- silver tantalum niobium sulfide (Ag<sub>6</sub>TaNbS<sub>8</sub>) (P-4m2), Nb<sub>Ag</sub>[0] (site 2 of 3), 32-atom cell: HISS computed electronic gap between occupied and empty levels 1.611 eV
- lead tin selenide (Pb<sub>5</sub>Sn<sub>2</sub>Se<sub>7</sub>) (Immm), Vac<sub>Se</sub>[0] (site 3 of 4), 28-atom cell: PBEsol computed electronic gap between occupied and empty levels 0.000 eV
- Al<sub>3</sub>In<sub>4</sub>AsSb<sub>6</sub> (Cm), Vac<sub>In</sub>[0] (site 3 of 4), 42-atom cell: PBEsol computed electronic gap between occupied and empty levels 0.000 eV
- ordered WSe<sub>1.25</sub>Te<sub>0.75</sub> (P3m1), P<sub>Se</sub> (site 3 of 5), 20% P: r²SCAN+D3(BJ) computed electronic gap between occupied and empty levels 0.000 eV
- tetragonal WO3 (P4/ncc), Ru substituting for W, 1 in 8: HSE06 computed electronic gap between occupied and empty levels 0.830 eV, net spin magnetization integrated over the cell 1.99 μ_B, largest local magnetic moment (spin contribution) 1.160 μ_B
- copper mercury tin sulfide (Cu<sub>2</sub>HgSnS<sub>4</sub>) (I-42m), As<sub>Sn</sub>, 1 in 4: HSE06 (remark: doubtful: a missing or small moment may come from starting with too little spin, or none) computed electronic gap between occupied and empty levels 0.000 eV
- BiLa<sub>2</sub>SbTe<sub>2</sub> (P-4m2), W<sub>Bi</sub>, 1 in 4: PBEsol (remark: doubtful: the moment doesn't fit the electron count, so bands are partly filled on this k-mesh) computed electronic gap between occupied and empty levels 0.000 eV
- strontium gold arsenide (SrAuAs) (P6<sub>3</sub>/mmc), Se<sub>As</sub>, 1 in 8: HSE06 computed electronic gap between occupied and empty levels 0.000 eV
- ZrSiO4 (I41/amd), As substituting for O, 1 in 32: r²SCAN+D3(BJ)-ATM computed electronic gap between occupied and empty levels 1.333 eV
- Zn7S4Te3 (R3m), neutral Cu interstitial, 42-atom cell: HSE06 computed electronic gap between occupied and empty levels 0.000 eV
- Rb2MgMnF6 (P4/mmm), neutral Mn interstitial, 30-atom cell: DD-r²SCANH (remark: not the ground state) computed electronic gap between occupied and empty levels 3.268 eV, net spin magnetization integrated over the cell 18 μ_B, largest local magnetic moment (spin contribution) 4.685 μ_B
- Ge<sub>5</sub>S<sub>2</sub>SeTe<sub>2</sub> (P1), Vac<sub>Ge</sub>[0] (site 4 of 5), 50-atom cell: HSE06 computed electronic gap between occupied and empty levels 0.000 eV
- indium gallium aluminum antimonide (In<sub>4</sub>Ga<sub>3</sub>AlSb<sub>8</sub>) (Cm), Cd<sub>Ga</sub> (site 2 of 3), 1 in 6: HSE06 computed electronic gap between occupied and empty levels 0.000 eV
- barium rhodium bismuth oxide (BaRhBiO<sub>6</sub>) (P312): HSE06 computed electronic gap between occupied and empty levels 1.191 eV, largest local magnetic moment (spin contribution) 1.142 μ_B
- Ga<sub>5</sub>InP<sub>3</sub>As<sub>3</sub> (Pmm2), P<sub>Ga</sub>[0] (next to 3 As and 1 P), 24-atom cell: SOGGA computed electronic gap between occupied and empty levels 0.000 eV
- rubidium silver bromide (Rb<sub>2</sub>AgBr<sub>3</sub>) (Pnma), Pt<sub>Ag</sub>, 1 in 8: RS-DDH computed electronic gap between occupied and empty levels 3.715 eV, net spin magnetization integrated over the cell 1 μ_B, largest local magnetic moment (spin contribution) 0.744 μ_B
- lanthanum iron aluminum oxide (LaFeAl<sub>2</sub>O<sub>6</sub>) (R3), F<sub>O</sub> (site 1 of 2), 4.17% F: DSH (remark: not the ground state) computed electronic gap between occupied and empty levels 3.195 eV, net spin magnetization integrated over the cell 19 μ_B, largest local magnetic moment (spin contribution) 4.381 μ_B
- InAl3P2Sb2 (P3m1), neutral In-on-P antisite (next to 3 Al and 1 In), 32-atom cell: TM computed electronic gap between occupied and empty levels 0.000 eV
- ZnCu<sub>2</sub>SiS<sub>2</sub>Se<sub>2</sub> (C2), Ni<sub>Cu</sub>, 1 in 8: HSE06 computed electronic gap between occupied and empty levels 1.790 eV, net spin magnetization integrated over the cell 1 μ_B, largest local magnetic moment (spin contribution) 0.905 μ_B
- Al6Ge5 (R-3c), Bi substituting for Al, 8.33% Bi: HSE06 computed electronic gap between occupied and empty levels 0.079 eV
- tin germanide (SnGe<sub>11</sub>) (P-4m2), Vac<sub>Ge</sub>[0] (site 1 of 6), 24-atom cell: PBEsol computed electronic gap between occupied and empty levels 0.000 eV
- cesium potassium palladium hydride (CsKPdH<sub>4</sub>) (I-4m2), Vac<sub>H</sub>[0], 56-atom cell: PBEsol0 computed electronic gap between occupied and empty levels 2.221 eV, net spin magnetization integrated over the cell 1 μ_B, largest local magnetic moment (spin contribution) 0.361 μ_B
- Sn<sub>3</sub>S<sub>4</sub>Se<sub>2</sub>, As<sub>Se</sub> in a sheet, 25% As: rSCAN computed electronic gap between occupied and empty levels 0.000 eV
- Ga<sub>2</sub>In<sub>2</sub>AsSb<sub>3</sub> (Amm2), Vac<sub>As</sub>[0], 32-atom cell: PBEsol computed electronic gap between occupied and empty levels 0.000 eV